Calculations on AlN (space group Fm-3m) (-2% biaxial strain in the (001) plane) with PBEsol yield a frequency of the lowest Γ-point optical mode (negative values denote imaginary frequencies) of 411.9 cm⁻¹. With PBE+D3(BJ), we obtain for In2O2ClBr (space group #25) (+1.5% shear strain between [100] and [001]) a total (electronic + ionic) dielectric constant of 8.0.